A neutral Sn vacancy (next to 2 Ge and 2 Si) in Sn2Ge5Si (Pm) (32-atom cell) was studied in PBEsol, where its density of states within about 0.4 eV of the Fermi level equals 0.264 states/eV per atom.
Within SOGGA11, a platinum atom occupying a palladium lattice site (site 4 of 4) in Pd9Sc2Te (No. 123) (2.78% Pt-doped) is found to have a density of states within about 0.4 eV of the Fermi level of 0.672 states/eV per atom.
Within HSE06, Sn2Co (No. 140) is found to have a density of states within about 0.4 eV of the Fermi level of 0.330 states/eV per atom.
PtRh2 (No. 139) was studied in r2SCAN+SOC, where its density of states within about 0.4 eV of the Fermi level equals 1.458 states/eV per atom.
Within OFR2, ordered Hf0.5Ti1.5NbC3 (No. 12) is found to have a density of states within about 0.4 eV of the Fermi level of 0.274 states/eV per atom.
Within PBEsol, a neutral vacant aluminum site (next to 5 Al, 5 Cu and 2 Zr) in Al7Cu5Zr (No. 5) (26-atom host supercell) is found to have a density of states within about 0.4 eV of the Fermi level of 0.297 states/eV per atom.
Within r²SCAN, a mercury atom occupying a zinc lattice site in ZnPt4La (No. 65) (1 out of 6) is found to have a density of states within about 0.4 eV of the Fermi level of 0.397 states/eV per atom.
Within HISS, Mo substituting for Ru in TaRuCu2 (I4/mmm) (1 in 9) is found to have a density of states within about 0.4 eV of the Fermi level of 0.338 states/eV per atom.
V5Ga2Si (Fmmm) was studied in HSE06, where its density of states within about 0.4 eV of the Fermi level equals 0.400 states/eV per atom.
Within HISS, ordered Cs0.25K0.75HfTe2 (No. 160) is found to have a density of states within about 0.4 eV of the Fermi level of 0.388 states/eV per atom and an energy of mixing from KHfTe2 and CsHfTe2 in the R3m structure of 8.228 meV/atom.
A platinum atom occupying a silver lattice site (site 3 of 5) in In3Ag5 (No. 156) (1 out of 20) was studied in r²SCAN, where its density of states within about 0.4 eV of the Fermi level equals 0.326 states/eV per atom.
Within r²SCAN, a silver atom occupying a copper lattice site (site 1 of 3) in Cu4Ca3 (No. 148) (1 out of 16) is found to have a density of states within about 0.4 eV of the Fermi level of 0.445 states/eV per atom.
Within HISS, Ga2PdSrSi (No. 5) is found to have a density of states within about 0.4 eV of the Fermi level of 0.244 states/eV per atom.
An antimony atom occupying a tellurium lattice site in BiAgTe2 (No. 166) (1 out of 14) was studied in N12, where its density of states within about 0.4 eV of the Fermi level equals 0.305 states/eV per atom.
Within r2SCAN+rVV10, a rhenium atom occupying a manganese lattice site in MnCu4Te4 (No. 121) (1 out of 4) is found to have a density of states within about 0.4 eV of the Fermi level of 0.376 states/eV per atom, a spin polarisation near the Fermi level of 35.79 %, a net spin moment of the cell of 12.35 μB and a largest spin moment on one atom of 4.176 μB.
enargite-type Cu3SbS4 was studied in LDA, where its density of states within about 0.4 eV of the Fermi level equals 0.274 states/eV per atom.
Within HISS, Hf2Zr3N4 (P-3m1) is found to have a density of states within about 0.4 eV of the Fermi level of 0.299 states/eV per atom.
TiHfPd6 (P4/mmm) was studied in r²SCAN, where its density of states within about 0.4 eV of the Fermi level equals 0.679 states/eV per atom.
Within vdW-DF2, a neutral vacant hafnium site (site 2 of 2) in TiHf5N6 (No. 155) (48-atom host supercell) is found to have a density of states within about 0.4 eV of the Fermi level of 0.298 states/eV per atom.
Mo substituting for Al in B2 RhAl (Pm-3m) (1 in 16) was studied in PBEsol, where its density of states within about 0.4 eV of the Fermi level equals 0.501 states/eV per atom, its spin polarisation near the Fermi level equals 16.55 % and its largest spin moment on one atom equals 1.041 μB.
A lithium atom occupying a nickel lattice site in Al3Ni2Rh (No. 123) (1 out of 8) was studied in HSE06, where its density of states within about 0.4 eV of the Fermi level equals 0.247 states/eV per atom.
Cd substituting for Cu in PtCu3 (Pm-3m) (1 in 24) was studied in PBEsol, where its density of states within about 0.4 eV of the Fermi level equals 0.438 states/eV per atom.
Within rev-vdW-DF2, a neutral vacant platinum site in 1T-PtSe2 (No. 164) (27-atom host supercell) (remark: doubtful: the cell, or its vacuum, may be too small for this result) is found to have a density of states within about 0.4 eV of the Fermi level of 0.313 states/eV per atom.
Within r2SCAN+rVV10, AlMn8CrTa2 (No. 156) (remark: doubtful) is found to have a density of states within about 0.4 eV of the Fermi level of 0.951 states/eV per atom, a spin polarisation near the Fermi level of 7.40 % and a largest spin moment on one atom of 2.658 μB.